Computed values

DFT (PBEsol) gives ordered Ba0.5Sr0.5HfO3 (space group R3) (strained +2.25% in shear between [0001] and [11-20]) a static dielectric constant κ of 13.9.